Simulation summary

Compound & Case & Theory & Remark & ¹¹⁵In NMR quadrupolar coupling parameter C_Q [MHz] \\
\hline
low-density a-InGaZnO$_{4}$ (ρ = 5.24 g/cm³) & In atom (bonded to 5 O; 3.88 Å from the defect) at an O vacancy holding two H (charge 0; as two H on metals; the missing O was bonded to 2 Ga and 1 Zn; nearest metals Ga at 1.9 Å, Zn at 2.1 Å, Ga at 2.2 Å, In at 3.4 Å and Ga at 3.7 Å) & LAK on r²SCAN geometries & such values missed their lab check, which had only other elements; a learned potential made the glass & 284 \\